Task: estimate the r2SCAN result for Ca$_{4}$PdZn$_{3}$ (No. 25).
Answer: Fermi-level DOS projected onto Ca 3d orbitals (per eV per Ca atom) 0.62, Fermi-level DOS projected onto Pd 4d orbitals (per eV per Pd atom) 0.11 and Fermi-level DOS projected onto Zn 3d orbitals (per eV per Zn atom) 0.006